Computed values

Formula & Symmetry & System & Functional & Remark & ΔE$_f$ [eV] \\
\hline
MgHg4STe4 & Imm2 & neutral S vacancy, 50-atom cell, from the pure elements & PET-OMat-S (machine-learned potential) & - & 1.34 \\
Sb$_2$S$_2$Se & C2/m, monoclinic & point defect $\mathrm{V_{Sb}}$[0] (3-fold site), vs. pure elements, 30 atoms/cell & rev-vdW-DF2 & doubtful: it includes the strain energy of another functional's geometry & 2.48 \\
Pd$_2$Ge & I4/mmm, tetragonal & point defect $\mathrm{V_{Ge}}$[0], supercell of 24 atoms, under palladium-rich conditions & PET-MAD-S 1.6 (machine-learned potential) & doubtful: it relaxed to a cell whose proportions differ from the given one's by over 8% & 0.28 \\
LaBiTe & Pnma, orthorhombic & point defect $\mathrm{V_{Bi}}$[0], vs. pure elements, 24 atoms/cell & HSE06 & doubtful: it includes the strain energy of another functional's geometry & 1.65 \\